Computed values

[GGA-PBEsol] Cu4LaCa2Si4 (Immm), neutral copper vacancy defect (Vac_{Cu}) (4-fold site), 33-atom cell, chemical potentials of the pure elements: defect formation enthalpy ΔHf = 1.27 eV
[N12] Mg2HgZn2Te5 (Imm2), neutral Hg interstitial, 30-atom cell, from the pure elements (remark: doubtful: it includes the strain energy of another functional's geometry): defect formation enthalpy ΔHf = 1.08 eV
[r2SCAN meta-GGA] Chevrel phase PuMo6Se8 (R-3), neutral Se vacancy (3-fold site), 30-atom cell, from the pure elements (remark: doubtful: it includes the strain energy of another functional's geometry): defect formation enthalpy ΔHf = 2.90 eV
[GGA-PBEsol] PtRhSi (F-43m), neutral platinum on the rhodium site (Pt_{Rh}), 48-atom cell, chemical potentials of the pure elements: defect formation enthalpy ΔHf = -0.06 eV
[HSE06 hybrid DFT] Zn3AgAu12 (P4/mmm), neutral gold vacancy defect (Vac_{Au}) (site 4 of 5), 32-atom cell, chemical potentials of the pure elements (remark: doubtful: it includes the strain energy of another functional's geometry): defect formation enthalpy ΔHf = 0.60 eV
[GGA-PBEsol] Ti5GeSi2 (Fmmm), neutral titanium vacancy defect (Vac_{Ti}) (11-fold site), 32-atom cell, chemical potentials of the pure elements (remark: doubtful: it relaxed to a cell whose proportions differ from the given one's by over 8%): defect formation enthalpy ΔHf = 2.97 eV
[DFT-LDA] Pb4SnS4Se (C2/m), neutral O interstitial, 30-atom cell, from the pure elements (remark: doubtful: it includes the strain energy of another functional's geometry): defect formation enthalpy ΔHf = -1.07 eV
[PET-MAD-S 1.6 (machine-learned potential)] Sc2GeSe (R-3m), neutral selenium vacancy defect (Vac_{Se}), 28-atom cell, chemical potentials of the pure elements: defect formation enthalpy ΔHf = 4.43 eV